With r2SCAN meta-GGA, we obtain for SrMg11Au in No. 12 a unscreened plasma energy of free electrons of 4.85 eV, a least unscreened plasma energy over polarisations of 4.63 eV, a lowest plasmon of 10.39 eV, a plasmonic quality −ε1/ε2 at 633 nm of 1.4, a sunlight absorbed by an opaque piece of 19 % and a daylight through a 10 nm film of 25 %.

With r2SCAN meta-GGA, we obtain for CaC2 in No. 166 an electrons per atom (filled shells, C 2p) of 3.3 and a band centre from the valence band top (filled shells, C 2p) of -2.04 eV.

With r2SCAN meta-GGA, we obtain for IrPt2 in P-3m1 a unscreened plasma energy of free electrons of 7.81 eV, a least unscreened plasma energy over polarisations of 7.52 eV, a plasmonic quality −ε1/ε2 at 633 nm of 1.1, a sunlight absorbed by an opaque piece of 18 %, a daylight through a 10 nm film of 15 % and a width of hyperbolic range of 0.00 eV.

With r2SCAN meta-GGA, we obtain for Ca3Zn2In4 in No. 12 a permittivity at 633 nm (ε1) of -9.2 and a permittivity at 633 nm (ε2) of 26.

With r2SCAN meta-GGA, we obtain for Ti2RuAl in No. 123 a unscreened plasma energy of free electrons of 3.04 eV, a least unscreened plasma energy over polarisations of 2.33 eV, a lowest plasmon of 15.97 eV, a sunlight absorbed by an opaque piece of 43 %, a daylight through a 10 nm film of 17 % and a width of hyperbolic range of 0.00 eV.

Calculations on Rb2CrI6 in No. 225 with r²SCAN+U+rVV10 yield a volume of 39 Å³ per atom.

With r2SCAN meta-GGA, we obtain for Ba2AgSn in No. 225 a bulk modulus of 28 GPa.

With r²SCAN+rVV10, we obtain for Cs5OBrCl2 in No. 71 a mean electron effective mass of 0.44 electron masses.